chalcopyrite magnesium germanium arsenide (carriers: electrons) was studied in PBEsol, with the gap widened to HSE06's, where its electronic dielectric constant with a scissor shift to the HSE06 band gap equals 9.8 and its static relative permittivity εr with the bandgap opened to match HSE06 equals 12.0. CdZnTe2 (I-42d, #122) (carriers: holes) was studied in PBEsol, with the gap widened to HSE06's, where its electronic dielectric constant with a scissor shift to the HSE06 band gap equals 7.4 and its static relative permittivity εr with the bandgap opened to match HSE06 equals 10.2.